First-principles data

crystal, system, functional, remark, Pt local moment for q = +3 (PAW sphere) [μ_B], Pt local moment for q = +2 (PAW sphere) [μ_B], Pt local moment for q = +1 (PAW sphere) [μ_B], Pt local moment for q = -1 (PAW sphere) [μ_B]
tetragonal barium titanium oxide, platinum replacing titanium, r2SCAN meta-GGA, the perfect host is probably unstable at 0 K; the spin is unsure, 0.84, 0.65, 0.36, 0.61